{"compound": "R-3m KHoS2(10-11)/I-42d AgAlS2(110) junction", "method": "r²SCAN+rVV10 with HSE06 band edges", "remark": "4f levels left out", "valence-band offset (film minus the substrate) [eV]": -0.27, "conduction-band offset (film minus the substrate) [eV]": -0.28}
{"compound": "Si in place of Ga at the interface of HfN(111) on GaN(0001)", "system": "2.85×10¹⁴ per cm²", "method": "r2SCAN meta-GGA", "remark": "a lone dopant may differ; an idealized interface; this method failed its lab check on Si and Ge", "energy difference ΔE (Ga site in the bulk-like region of GaN minus main interfacial site) [eV]": 1.11, "relative energy for Ga-site substitution in the 5th GaN atomic layer (main interface site taken as zero) [eV]": 0.79, "ΔE vs. main interface site (Ga site, 3rd atomic layer of GaN) [eV]": 0.54, "relative energy E_rel at the gallium site in the 1st atomic plane of GaN (main interface site taken as zero) [eV]": 0.00}